PBEsol predicts that KLiTaNbSe6 (#146) has a D_calc of 5.550 g cm⁻³, a mean nearest-neighbour distance of 2.535 Å, a length of lattice vector a of 6.927 Å, a length of lattice vector c of 17.14 Å and an average first-shell bond length around the Se site of 2.621 Å.

PET-OMAD-S (machine-learned potential) gives Zn4SSe2Te (#156) an average volume per atom of 22.9 A^3/atom.

r2SCAN gives AgAu2Sb (silver gold antimonide) (#166) (at 4.5 GPa) an average volume per atom of 19.1 A^3/atom.

AM05 gives BaSrHf2O6 (Cmmm) (+1.5% uniaxial strain along [100], other dimensions held) a calculated smallest valence-to-conduction band gap at the same k-point of 3.707 eV.